Mo(CH3C(CH2)(CH3)N)((CH3)3CN)(N(CH3)2)2 adsorbed on Si-terminated hexagonal MoSi2(10-11) / rev-vdW-DF2 (remark: this method missed its lab check; some starts fell apart, so it may be short-lived) / formation energy (against Mo(s), CH4(g), NH3(g) and H2(g)): 8.01 eV
gaseous SnH3(SiH3), name: trihydrido(silyl)tin / ωB97M-V without VV10//ωB97X-D3(BJ) (remark: not checked against measurements) / mean static electronic polarizability: 11.2 Å³
reaction Ti(CH3)2(Cp)* → Ti(CH3)(Cp)* + CH3* on N/Ti-terminated TiN(100) / harmonic transition-state theory on optB88-vdW//rev-vdW-DF2 (remark: the same calculation in rev-vdW-DF2 missed its lab check on barriers) / log10 of the forward rate constant in s⁻¹ (200 °C): 1.7 / log10 of the forward rate constant in s⁻¹ (300 °C): 3.7 / log10 of the forward rate constant in s⁻¹ (400 °C): 5.1 / log10 of the backward rate constant in s⁻¹ (300 °C, per site at unit coverages): 7.0
LaYbO3 with the perovskite structure, stress-free Pnma structure, pseudocubic axes a ≤ b ≤ c, single domain, 0 K, constant strain / r2SCAN+rVV10 with PBEsol's Born charges and ε∞ (remark: not checked against measurements) / permittivity between fields of ±1 MV/cm (along c): 34.5 / polarization induced by 1 MV/cm (along c): 2.96 μC/cm² / energy density stored at 1 MV/cm (along c): 1.47 J/cm³
gaseous AlH2(OMe) / PBE0-D3(BJ) / dipole moment: 0.88 D / HOMO energy: -8.11 eV / calculated HOMO-LUMO gap: 7.05 eV / zero-point energy: 144.9 kJ/mol / standard entropy at 298 K: 295 J/(mol K) / harmonic wavenumber of the strongest infrared band: 785 cm-1
OH/H-terminated Ge(100)-(2×1) (one of each per dimer, all OH on the same side of the dimer row), gain peak (mostly the Ge-H stretch of GeH bonded to three Ge) in the infrared difference spectrum (after less before, reacting groups only, field normal to the surface, 20 cm-1 line width) of the step O-H* + MoO2Cl2 → O-MoO2Cl* + HCl, 1.3 nm² surface cell / r2SCAN+rVV10 (remark: the product may have lower forms) / harmonic wavenumber: 2097 cm-1
Hf0.5Zr0.5O2:Ge,Ti (3.12 and 3.12 cat%, respectively) in the monoclinic P21/c phase, zero stress, one Hf15Zr15GeTiO64 special quasirandom structure (SQS) / PBEsol (remark: not checked against measurements) / shortest edge of the pseudocubic cell: 5.097 Å / middle edge of the pseudocubic cell: 5.161 Å / longest edge of the pseudocubic cell: 5.290 Å
reaction [SiO(OH)3]⁻ + C3H6O3 ⇌ [Si(C3H4O3)(OH)3]⁻ + H2O in aqueous solution, ligand, in any protonation state: L-lactate / ωB97M-V/C-PCM//B3LYP-D4 with no outer waters (remark: not checked against measurements, and ωB97M-V/SMD's mean absolute error on binding constants is 8.1 log units) / log10 of the equilibrium constant at 25 °C: 12.3